First-principles data

Task: estimate the r2SCAN result for Al₆Fe₅ (space group I4/mmm, no. 139) (elements: metals).
Answer: energy of the cheapest swap of two unlike atoms 0.92 eV

Task: estimate the r2SCAN result for Al₃W₂Ge (space group P1, no. 1).
Answer: energy of the cheapest swap of two unlike atoms -0.09 eV

Task: estimate the r2SCAN result for Zr12Al8N3 (space group R32) (elements: metals).
Answer: energy of the cheapest swap of two unlike atoms 1.91 eV

Q: What does HSE06 give for ZnCu₂SiSe₃S (space group Cm, no. 8)?
A: The energy of the cheapest swap of two unlike atoms is 0.20 eV.

Task: estimate the r2SCAN result for MgAgAs-type SnAuSc.
Answer: energy of the cheapest swap of two unlike atoms 2.98 eV

Task: estimate the r2SCAN result for Ni₃ZrP₂ (space group C2/m, no. 12).
Answer: energy of the cheapest swap of two unlike atoms 2.99 eV

Q: What does r²SCAN+rVV10 give for TlPm₂Te (space group Cmcm, no. 63)?
A: The energy of the cheapest swap of two unlike atoms is 0.55 eV.

Task: estimate the r2SCAN result for Co₆TiP₄ (space group P6̄m2, no. 187).
Answer: energy of the cheapest swap of two unlike atoms 1.83 eV

Q: What does r2SCAN give for orthorhombic molybdenum digermanide?
A: The energy of the cheapest swap of two unlike atoms is 4.05 eV.

Q: What does r2SCAN give for PdSr₃Sb₂ (space group Pnma, no. 62) (remark: another defect is cheaper)?
A: The energy of the cheapest swap of two unlike atoms is 2.46 eV.

Q: What does r2SCAN give for Ir₂W (space group Cmcm, no. 63) (elements: metals)?
A: The energy of the cheapest swap of two unlike atoms is 0.90 eV.

Task: estimate the LDA result for MgYGe (space group P6̄2m, no. 189) (elements: metals).
Answer: energy of the cheapest swap of two unlike atoms 1.19 eV